First-principles data

compound  symmetry  system  theory  remark  result
β-Si<sub>3</sub>N<sub>4</sub>(10-10) after exchange of 4.5 N/nm² for Cl at a Cl:N ratio of 3:1, starting from the bare surface  -  cell area 1.32 nm²  r²SCAN+rVV10  a rebuilt layer, which a real surface needn't reach  ⟨q<sub>Bader</sub>⟩, added Cl, CN_Si = 1 -0.77 e; r(Cl-Si), average bond length for added Cl atoms bonded to 1 Si 2.034 Å
In-Ga-Zn oxide (amorphous, 1:4:1 metal atomic ratio)  -  O atom (bonded to 1 In and 2 Ga; 3.33 Å from the defect) at an O vacancy (charge 0; the missing O was bonded to 1 In and 2 Ga; nearest metals Ga at 1.6 Å, Ga at 1.7 Å, In at 2.0 Å, Ga at 3.0 Å and Ga at 3.3 Å)  HSE06 on r²SCAN geometries  such values missed their lab check; a learned potential made the glass  NQCC C_Q for ¹⁷O 5.25 MHz
hydrogenated amorphous silicon carbonitride (SiCN:H) with 39% H (modelled as Si36N22C28H54)  -  reaction Si-H + CH3OH → Si-OCH3 + H2 of one molecule with one Si-H bond, at one 1.49 Å bond picked as typical, with the attacked Si bonded to 2 H and 2 C, and the leaving H to 1 Si, in the product  r²SCAN+rVV10  the glass is a bond-switching model  Bader effective charge of the Si being attacked 2.88 e; Bader charge of the molecule-derived O -1.41 e
ruthenium monoaluminide  Pm-3m, No. 221  stretched along [100] with all other stress components relaxed to a constant 4 GPa hydrostatic pressure, stress and strain in excess of their hydrostatic values  r2SCAN  -  lateral strain normal to both the tensile axis and [010] at 1% elongation -0.3 %; lateral strain normal to both the tensile axis and [010] at 2.5% elongation -0.8 %; lateral strain normal to both the tensile axis and [010] at 5% elongation -1.5 %; lateral strain normal to both the tensile axis and [010] at 7.5% elongation -2.2 %; lateral strain normal to both the tensile axis and [010] at 10% elongation -2.8 %; lateral strain normal to both the tensile axis and [010] at 12.5% elongation -3.4 %
cobalt monosilicide  P2<sub>1</sub>3, No. 198  N<sub>Si</sub> defect  PBEsol + defect scattering theory  not checked against measurements; only the initial slope, as a whole at.% may add far less  dρ_0/dc (c → 0) 517 μΩ cm per at.%
the aqueous cleavage of the Si-O bond of Si(OH)3-OGa(OH)2(H2O) (a cluster model of a silicate of Ga) by HF2⁻  -  3 further explicit waters, etchant at 1 mol/L, associative path  LC-ωPBE-D3(BJ)/SMD//B3LYP-D4  this method missed its lab check; in ωB97M-V/SMD it lies below a neighboring minimum, so is no barrier from that side; includes the metal's uptake of water; the metal may hold too few waters; forms with a further bridge, which can be much lower, were left out  ΔG‡(TS1) vs. separated reactants (Si–F formation, 25 °C) 30.6 kJ mol⁻¹
2×1-reconstructed Si(001) with all other surface sites terminated by H  -  reaction InCl3(g) → InCl2* + Cl* (dissociative adsorption) at the two atoms of one dimer (bare Si and bare Si), simulation cell of area 2.36 nm²  HSE06-D3(BJ)//r²SCAN+rVV10 with a ωB97M-V cluster correction  not checked against measurements  reaction energy ΔE<sub>r</sub> with respect to the isolated reactants -3.22 eV
monoclinic hafnium(IV) oxide  -  Fe<sub>i</sub> defect, charge +1, spin 3/2, about Ci symmetry, nucleus: O with 4 Hf at 2.17 to 2.27 Å, 2.61 Å from the atom with the most spin, mean of 2 alike  HSE06  -  isotropic ¹⁷O hyperfine constant A<sub>iso</sub> -5.77 MHz; uniaxial hyperfine constant b of the oxygen-17 nucleus (A∥ = a + 2b) -1.49 MHz; ¹⁷O quadrupole coupling constant 1.12 MHz; EFG asymmetry parameter η 0.84; integrated spin magnetization in the atom's Voronoi volume 0.018 electrons; s-orbital spin population in the atom's PAW sphere 0.002 electrons
diarsenic triselenide  C2/m, No. 12  Cu<sub>i</sub> defect  DD-RSH-CAM  -  shortest Cu–As bond length, q = +1 2.43 Å; shortest Cu–As bond length, q = -1 2.43 Å
gas-phase reaction InMe2(NiPr2) → InMe2 + NiPr2  -  -  a collision-limit estimate on ωB97M-V//PBE0-D3(BJ)  not checked against measurements  upper-limit estimate of log10(k<sub>∞</sub> / s⁻¹) at T = 200 °C -8.8; upper-limit estimate of log10(k<sub>∞</sub> / s⁻¹) at T = 300 °C -3.7; upper-limit estimate of log10(k<sub>∞</sub> / s⁻¹) at T = 400 °C -0.2
wet-etch step in which HBr in water breaks the Al-O bond of the Al<sub>2</sub>O<sub>3</sub> cluster model Al(OH)<sub>2</sub>(H<sub>2</sub>O)-OAl(OH)<sub>2</sub>(H<sub>2</sub>O)  -  explicit solvation by 3 further H2O, 1 mol/L etchant with its constituents already together, a pathway other than the lowest identified, initiated by coordination of the new group to the metal  r²SCAN-D4/SMD//B3LYP-D4  this method missed its lab check; the metal has fewer neighbors than in many solids, so may react far more easily than its film; the metal may hold too few waters; ωB97M-V's barriers on metals are below measured ones; forms with a further bridge, which can be much lower, were left out  activation free energy at 25 °C (largest rise from the reactants or any earlier minimum) 51.7 kJ mol⁻¹
vacancy-compensated Ba-doped Pca2₁ ZrO<sub>2</sub>, Ba on 3.12% of cation sites and vacancies on 1.56% of O sites  -  (111) film with ε<sub>xx</sub> = ε<sub>yy</sub> = +1% in the film plane, one quasirandom Zr<sub>31</sub>BaO<sub>63</sub> supercell, monodomain, index 1 for the long axis, index 3 for the polarization direction relative to fluorite  r2SCAN  not checked against measurements  C<sub>11</sub> 297 GPa; C<sub>22</sub> 343 GPa; C<sub>33</sub> 351 GPa; C<sub>23</sub> 111 GPa; C<sub>13</sub> 83 GPa; C<sub>12</sub> 106 GPa
m-ZrO<sub>2</sub> (111) slab in vacuum (P21/c, 5 cation layers)  -  2×1 lateral cell, bare surfaces  one-shot HSE06 on r²SCAN+rVV10 orbitals and geometries  not checked against measurements; the k-mesh can miss a band edge  electron affinity measured from the bulk E<sub>C</sub> to the mean of the two surface vacuum levels 2.62 eV
β-gallium sesquioxide  -  N<sub>O</sub>-N<sub>O</sub> complex, charge +1, spin 1/2, on the O site with 3 Ga at a mean 1.87 Å and the O site with 3 Ga at a mean 1.87 Å, about C2h symmetry, nucleus: Ga with 4 O at 1.83 to 1.86 Å, 4.16 Å from the atom with the most spin, mean of 4 alike  HSE06  this charge is never the stable one  ⁶⁹Ga quadrupole coupling constant 16.5 MHz; EFG asymmetry parameter η 0.50; integrated spin magnetization in the atom's Voronoi volume 0.000 electrons
gaseous AsFCl  -  name: chlorofluoroarsenic  ωB97M-V//ωB97X-D3(BJ)  -  change in cation energy upon geometry optimization from the neutral structure -0.17 eV; energy change on structural relaxation of the anion after vertical electron attachment -0.22 eV
the second transition state in the aqueous cleavage of the Si-O bond of Si(OSiH3)3-OH (a cluster model of SiO2) by NH3  -  3 further explicit waters, etchant at 1 mol/L, associative path; at this point: Si-O forms  ωB97M-V/SMD//B3LYP-D4  -  Wiberg index of the scissile Si–O bond to the leaving group 0.63; intrinsic atomic orbital (IAO) charge on the Si center 1.82 e; IAO charge on the leaving O -0.88 e; Wiberg bond order (WBO) of the forming silicon–oxygen bond 0.16